First-principles data

| crystal | space group | system | functional | remark | result | expt. |
|---|---|---|---|---|---|---|
| USbSe | P4/nmm | - | r²SCAN | - | average DOS within approximately ±0.2 eV of the Fermi level 0.635 states/eV per atom; spin polarization near E$_{F}$ 73.21 %; highest spin moment of any atom 2.596 μB | ordered moment 1.5 μB (ZrSiS type, for U) |
| Hf2Se3 | Cc | P substituting for Se (site 3 of 6), 1 in 24 | r²SCAN | - | unit-cell edge length a 11.17 angstrom; lattice parameter b 6.455 angstrom; length of lattice vector c 13.06 angstrom; avg. dopant–NN distance (4 neighbors) 2.526 angstrom; change in cell volume per atom 0.029 % | - |
| Fe$_{2}$Ga$_{2}$S$_{5}$ | P$\bar{3}$m1 | - | SevenNet-0 (machine-learned potential) | not the ground state; doubtful: it includes the strain energy of another functional's geometry | E$_{form}$ -0.44 eV per atom | - |
| RbBeCl3 | Cmc21 | (010) surface, 6.9 Å film | PBEsol | - | valence band maximum below the vacuum level 6.75 eV | - |
| Cu$_{3}$Sn$_{2}$Bi | P6$_{3}$/mmc | - | r²SCAN+SOC | - | theoretical band gap 0.00 eV | - |
| orthorhombic lanthanum lutetium oxide | - | point defect Y$_{Lu}$, substituted fraction x = 1/8 | HSE06 | - | unit-cell edge length a 6.018 angstrom; lattice parameter b 8.416 angstrom; length of lattice vector c 5.819 angstrom; avg. dopant–NN distance (6 neighbors) 2.248 angstrom; change in cell volume per atom 0.433 % | - |
| CaCo2Sn2 | I4/mmm | (101) surface, 3.9 Å film | PBEsol+SOC | doubtful: it includes the strain energy of another functional's geometry | surface energy γ 1.17 J m⁻² | - |
| NbPt$_{2}$ | Immm | (110) slab, film 4.6 angstroms in thickness | MACE-MPA-0 (machine-learned potential) | doubtful | surface energy γ 1.67 J m⁻² | - |
| iron(III) oxide | R$\bar{3}$c | (10$\bar{1}$1) slab, film 5.8 angstroms in thickness | r²SCAN | - | magnetic moment per atom 1.33 Bohr magnetons per atom | - |
| Y2TiNbSi2 | P-4m2 | neutral Ti-on-Nb antisite, 24-atom cell | PBEsol+DMFT | - | largest persistent d-electron local moment in the paramagnet 0.394 μB; instantaneous d-shell moment (maximum over sites) 1.755 μB | - |
| Ta$_{4}$Nb$_{3}$ | R$\bar{3}$m | (0001) slab, film 6.6 angstroms in thickness | HSE06 | - | WF 3.74 eV | - |
| Ti$_{6}$CoRu$_{7}$Al$_{2}$ | C2 | - | PET-OMat-S (machine-learned potential) | - | E$_{form}$ -0.74 eV per atom | - |
| CsRb$_{2}$CrF$_{6}$ | Fm$\bar{3}$m | - | DD-RSH-CAM | - | highest spin moment of any atom 2.650 μB | - |
| Rh$_{4}$Co$_{5}$ | I4/mmm | - | WC | - | average DOS within approximately ±0.2 eV of the Fermi level 1.426 states/eV per atom; spin polarization near E$_{F}$ -14.20 %; highest spin moment of any atom 1.603 μB | - |
| YRuRhSn | F-43m | (110) surface, 4.6 Å film | PET-MAD-S 1.6 (machine-learned potential) | - | surface energy γ 1.32 J m⁻² | - |
| Au$_{3}$Cu$_{5}$ | Cmmm | point defect Cu$_{Au}^{0}$ (next to 4 Au and 8 Cu), 32-atom supercell | HSE12 | - | average DOS within approximately ±0.4 eV of the Fermi level 0.197 states/eV per atom | - |